Simulation summary

According to PET-OMat-S+D3(BJ) (machine-learned potential), gamma-InSe (under biaxial strain of +2.4% in the (0001) plane, other dimensions fixed) has a frequency of the lowest Γ-point optical mode (negative values denote imaginary frequencies) of 40.31 1/cm.
At the GGA-PBEsol level, Al3 Nb2 Ta1 Ti3 W3 in Imm2, no. 44 (+2% (001) biaxial strain) shows a frequency of the lowest Γ-point optical mode (negative values denote imaginary frequencies) of 67.17 1/cm.
According to GGA-PBEsol, Ba1 Cu1 Pd1 Si1 in R3m, no. 160 has a frequency of the lowest Γ-point optical mode (negative values denote imaginary frequencies) of 58.17 1/cm, a ρ_ph(300 K) in the ab plane of 14.85 μΩ-cm, a ρ_ph(300 K) along c of 169.9 μΩ-cm, an electron-phonon coupling constant λ of 0.450 and a mean free path of electrons at room temperature of 6.861 nm.
According to HSE, B1 Co1 N1 Y1 in P4/nmm, no. 129 has a frequency of the lowest Γ-point optical mode (negative values denote imaginary frequencies) of 142.8 1/cm.
According to MACE-MPA-0 (machine-learned potential), Au1 Ir2 Y3 in P4/mmm, no. 123 has a frequency of the lowest Γ-point optical mode (negative values denote imaginary frequencies) of 51.02 1/cm.
According to DFT-LDA, ordered ZnSe0.5Te0.5 in I-42d, no. 122 has a frequency of the lowest Γ-point optical mode (negative values denote imaginary frequencies) of 62.52 1/cm.
At the r²SCAN level, Hg7S4Se3 in R3m shows a frequency of the lowest Γ-point optical mode (negative values denote imaginary frequencies) of 13.73 1/cm.
According to DFT-LDA, RuCuGa2 in Fm-3m has a frequency of the lowest Γ-point optical mode (negative values denote imaginary frequencies) of 131.9 1/cm.
At the GGA-PBEsol level, GeSiO4 in Cc shows a frequency of the lowest Γ-point optical mode (negative values denote imaginary frequencies) of 30.54 1/cm, a relative permittivity ε_r (electronic contribution, averaged over directions) of 2.487 and a directionally averaged long-wavelength refractive index of 1.577.
According to rVV10, Sb2 Sn1 Te4 in R-3m, no. 166 (+1.2% (0001) biaxial strain) has a frequency of the lowest Γ-point optical mode (negative values denote imaginary frequencies) of 24.13 1/cm.
At the HSE level, Pt5 Rh1 in C2/m, no. 12 (+1.2% [100] uniaxial strain) shows a frequency of the lowest Γ-point optical mode (negative values denote imaginary frequencies) of 76.91 1/cm.
At the MACE-MPA-0 (machine-learned potential) level, Hf4CuGa in I422 shows a frequency of the lowest Γ-point optical mode (negative values denote imaginary frequencies) of 59.59 1/cm.
According to WC, B2 Ba1 O6 Y1 in R-3, no. 148 has a frequency of the lowest Γ-point optical mode (negative values denote imaginary frequencies) of 37.96 1/cm.
At the HSE level, spinel CdIn2O4 in Fd-3m (-2.4% biaxial strain in the (111) plane) shows a frequency of the lowest Γ-point optical mode (negative values denote imaginary frequencies) of 78.32 1/cm.
According to r²SCAN, Ag4 Ba1 Ca1 S4 in C2/m, no. 12 has a frequency of the lowest Γ-point optical mode (negative values denote imaginary frequencies) of 37.24 1/cm.
At the r²SCAN level, Ca2N2Cl in C2/c shows a frequency of the lowest Γ-point optical mode (negative values denote imaginary frequencies) of 117.4 1/cm.